First-principles data

Task: estimate the B3LYP-D4/C-PCM with no outer waters result for aqueous [Sr(C2H3O2)(H2O)8]⁺ (capped square antiprismatic, singlet, ligand bound by 1 carboxyl O; ligand, in any protonation state: acetate).
Answer: maximum harmonic vibrational wavenumber 3850 cm⁻¹

Task: estimate the RPBE ΔSCF on r²SCAN+rVV10 geometries result for a C atom (bonded to H, C and N, and to Si of the surface) of intact adsorbed pyridine on clean C54 TiSi2(001) surface (coverage 0.64 per nm²) (remark: its lab check passed, but had no case like this; the thin slab distorts; the surface is metastable, as it has a lower form).
Answer: Fermi-referenced C 1s XPS binding energy calibrated to a single measured peak 284.95 eV

Task: estimate the optB88-vdW//rev-vdW-DF2 result for the reaction Ru(dmbd)(CO)2* → Ru(CO)2* + dmbd* on Ru(10-11) (dmbd: 2,3-dimethylbutadiene) (remark: the same calculation in rev-vdW-DF2 missed its lab check; DFT didn't follow the whole path).
Answer: energy barrier for the surface reaction from the adsorbed initial state 0.83 eV

Task: estimate the HSE06-D3(BJ)//r²SCAN+rVV10 result for a neutral Ga atom on Al's site in clean AlN(0001) (2×2) Al-adatom surface (1.00 nm² cell) (remark: its k-points omit Γ, so the gap may be too wide).
Answer: calculated gap of the thin slab with its surface states (with Ga in the top atomic layer (a threefold site)) 1.57 eV, highest occupied level of the slab (with Ga in the top atomic layer (a threefold site), relative to vacuum) -4.64 eV, lowest unoccupied level of the slab (with Ga in the top atomic layer (a threefold site), relative to vacuum) -3.07 eV, calculated gap of the thin slab with its surface states (with Ga in the third atomic layer) 1.85 eV, highest occupied level of the slab (with Ga in the third atomic layer, relative to vacuum) -4.65 eV and lowest unoccupied level of the slab (with Ga in the third atomic layer, relative to vacuum) -2.80 eV

Task: estimate the optB88-vdW//rev-vdW-DF2 result for the NH adlayer on the Si-terminated NiSi2(111) surface (1.15 nm² cell) (remark: not checked against measurements; the surface itself rearranges; lies above a mixture of thinner and denser layers in rev-vdW-DF2).
Answer: average formation energy per adsorbate at a coverage of 5.2 nm⁻², relative to gas-phase NH3 and H2 0.00 eV and average formation energy per adsorbate at a coverage of 7.8 nm⁻², relative to gas-phase NH3 and H2 -0.02 eV

Q: What does scalar-relativistic r²SCAN give for a neutral C atom interacting with a neutral Y atom in vacuum (lowest electronic state found)?
A: The HOMO eigenvalue at an interatomic distance of 1.5 Å is -3.47 eV and the HOMO eigenvalue at an interatomic distance of 1.6 Å is -3.63 eV.

Task: estimate the PBEsol with a finer k-mesh on r²SCAN+rVV10 geometries result for a shorted SrIrO3(001)/PbTiO3(001)/SrIrO3(001) MFM stack (tetragonal P4mm ferroelectric, IrO2 electrode termination) (17 cation planes thick, ending in PbO, cubic perovskite SrIrO3 strained to fit the film, abrupt single-domain model) (remark: the same calculation in HSE06 missed its lab check; a band edge is near the Fermi level in r2SCAN+rVV10, so carriers may spill into the film).
Answer: conduction-band offset from the electrode Fermi level (P away from the interface) 0.94 eV, conduction-band offset from the electrode Fermi level (P toward the interface) -0.04 eV, hole injection barrier at the electrode from which the polarization points away 0.71 eV and hole injection barrier at the electrode to which the polarization points 1.69 eV

Q: What does ωB97X-D3(BJ) give for gaseous PtI4 (name: platinum tetraiodide)?
A: The Hirshfeld atomic charge of Pt is 0.25 e, the Hirshfeld charge on each I atom is -0.06 e, the Hirshfeld N_α − N_β for the Pt atom is 0.72 and the Hirshfeld spin population on each I atom is 0.32.

Q: What does r2SCAN give for silicon on the carbon site in 4H-SiC (in its lowest form at each charge) (remark: not checked against measurements)?
A: The relaxation volume ΔV_rel of the +1 charge state, Fermi energy at the valence band edge is 15.0 Å^3, the defect relaxation volume in charge state +1 at E_F = E_CBM is 15.4 Å^3, the strain derivative of the defect formation energy, dE_f/dε, for biaxial tension in the (001) plane, q = +1, E_F at the VBM is -379 meV/%, the lowest slope of formation energy vs. tensile strain among defect orientations, uniaxial stress along [100], charge +1, Fermi level at the valence band maximum is -203 meV/% and the formation energy change per unit tensile strain under [100] uniaxial stress, highest value over orientations, q = +1, E_F at the valence band maximum is -126 meV/%.

Task: estimate the r²SCAN+rVV10 result for a 4-atom Ru cluster on α-cristobalite SiO2(101) with 4.9 NH2 per nm² (lowest form found, unreacted with the surface) (remark: this method missed its lab check; may include a change of the surface itself; an atom lies within the surface; includes the cost of raising sunken adatoms to the surface; the surface is metastable, as it has a lower form; the flat form isn't level).
Answer: binding energy per atom relative to isolated adatoms (positive = bound) 1.40 eV

Task: estimate the transition-state theory on r²SCAN+rVV10 result for the reaction CoCp(CO)2 → Co(C5H5)(CO)* + CO (CoCp(CO)2 = dicarbonyl(cyclopentadienyl)cobalt) on amorphous Si3N4 with surface densities of 4.3 NH2 and 4.3 NH per nm² (1.16 nm² cell, gas at 10 Pa) (remark: this method missed its lab check on sticking probabilities; a spin crossing wasn't calculated; its edge-sharing tetrahedra may be unusually reactive; its electronic state is in doubt; one patch of a glass that a learned potential made; the slab has a lower form; with estimated vibrations).
Answer: k_B T² d ln k/dT for the reaction from the adsorbed state at 250 °C 1.40 eV, log10 of the first-order pre-exponential factor for reaction of the adsorbed species in s⁻¹ at 250 °C 11.1, log10[k(250 °C)/s⁻¹] for the adsorbed precursor state reacting -2.3, log10 of the reverse rate constant in s⁻¹ at 250 °C 9.5 and log10 of the reaction probability per impingement at T = 250 °C -13.1

Q: What does r²SCAN+rVV10 give for MeCHO adsorbed on bare monoclinic WO3(001) (coverage 0.92 per nm², intact)?
A: The adsorbate net charge from Bader analysis is 0.08 e and the adsorption-induced vacuum level shift is -1.10 eV.

Task: estimate the r2SCAN result for an O atom (bonded to 3 In and 1 Zn; 2.75 Å from the defect) at an O vacancy (charge 0; the missing O was bonded to 2 In and 2 Zn; nearest metals In at 1.7 Å, Zn at 1.8 Å, In at 2.4 Å, Ga at 3.0 Å and Zn at 3.5 Å) in amorphous InGaZnO4 (remark: not checked against measurements; a learned potential made the glass; includes a lasting rearrangement of the glass; with the core hole its sign may differ).
Answer: O 1s binding energy shift in the initial-state approximation, relative to the O mean in the pristine film -0.30 eV and initial-state O 1s core-level binding energy shift relative to the same atom in the defect-free structure -0.13 eV

Task: estimate the G0W0 from r²SCAN + r²SCAN relaxation energies result for a chromium-for-hafnium substitution in polar orthorhombic HfO2 (Pca2_1) (remark: less sure for a partly filled d or f shell; the host's gap may be too narrow; not converged with the cell's size; not checked against measurements).
Answer: double donor level (+2/+1) above E_v 0.89 eV

Q: What does CCSD(T)//ωB97X-D3(BJ) give for the reaction Ge(OH)(g) + e⁻ → Ge⁻(g) + OH(g) (remark: not checked against measurements)?
A: The 0 K thermochemical threshold energy is 2.93 eV.

Q: What does HSE06 ΔSCF give for a Ge atom (bonded to 4 O at 1.73 to 1.76 Å; 1.4 Å into the amorphous GeO2 from the interface) in a stack of model of the nitrided Ge(001)–GeO2 interface (remark: atoms' shifts narrowly missed their lab check; one small model of the interface; includes this model's interface dipole)?
A: The E_B − ⟨E_B⟩ for Ge 2p (average taken inside the Ge layer) is 2.04 eV.

Task: estimate the scalar-relativistic LDA result for a neutral Ne atom interacting with a neutral Pd atom in vacuum (lowest electronic state found, classical scattering by the repulsive part of the potential, by centre-of-mass energy) (remark: not checked against measurements).
Answer: diffusion cross-section Q⁽¹⁾ at E = 100 eV 3.15 Å², diffusion cross-section Q⁽¹⁾ at E = 300 eV 1.86 Å², diffusion cross-section Q⁽¹⁾ at E = 1000 eV 0.938 Å² and diffusion cross-section Q⁽¹⁾ at E = 3000 eV 0.441 Å²

Task: estimate the scalar-relativistic PBE0 result for an isolated pair of neutral S and Kr atoms (lowest electronic state found, relative to the separate atoms) (remark: not checked against measurements).
Answer: pair potential V(r) at r = 0.5 Å 1155.3 eV, pair potential V(r) at r = 0.6 Å 647.1 eV, pair potential V(r) at r = 0.7 Å 395.1 eV, pair potential V(r) at r = 0.8 Å 258.9 eV, pair potential V(r) at r = 0.9 Å 174.2 eV and pair potential V(r) at r = 1 Å 117.0 eV

Task: estimate the PBE0-D3(BJ)//ωB97X-D3(BJ) result for gaseous Fe(C4H6) (name: (butadiene)iron) (remark: not checked against measurements).
Answer: vertical ionisation energy (VIE) 6.88 eV, adiabatic ionization energy 6.49 eV and vertical electron affinity EA_v 0.39 eV

Task: estimate the ωB97X-D3(BJ) result for gaseous Ir(SiH3)(CO)4⁻ (doublet, anion of: tetracarbonyl(silyl)iridium).
Answer: maximum C-Ir-Si angle 178 degrees

Task: estimate the r²SCAN+rVV10 result for Al-doped wurtzite Zn0.67Mg0.33O with Al on 4.17% of cation sites and charge-compensating vacancies on 2.08% of cation sites (stress-free, one quasi-random Zn29Mg16Al2O48 cell) (remark: not checked against measurements).
Answer: lattice constant a 3.233 angstrom and c-axis length 5.143 angstrom

Task: estimate the harmonic transition-state theory on rev-vdW-DF2 result for the reaction Rh(acac)(CO)2* → Rh(CO)2* + acac* on Rh(111) precovered with 23.5 B per nm² (1.57 nm² cell, acac: acetylacetonate) (remark: this method missed its lab check on clean surfaces' barriers; the surface itself rearranges; the layer has a lower arrangement that the search missed; the saddle has no imaginary mode on a rigid slab; the search may have missed a lower arrangement of the layer; may be too fast, as any rise to the separated fragments isn't counted).
Answer: log₁₀ of the forward rate constant k_f (s⁻¹) at 200 °C -9.6, log₁₀ of the forward rate constant k_f (s⁻¹) at 300 °C -5.7 and log₁₀ of the forward rate constant k_f (s⁻¹) at 400 °C -2.9

Task: estimate the rev-vdW-DF2 on r²SCAN+rVV10 geometries result for one carbon atom on free-standing single-layer hexagonal BN containing a single boron vacancy (where it lands).
Answer: total magnetic moment 1 μB

Task: estimate the r²SCAN+rVV10 result for trimethoxy(propyl)silane adsorbed on Cu2O(100) surface bearing 5.6 bridging OH groups per nm², representing the native oxide of copper (1.43 nm² cell).
Answer: shortest oxygen–hydrogen distance, from the molecule to the surface 1.79 angstrom and adsorbate net charge from Bader analysis -0.01 e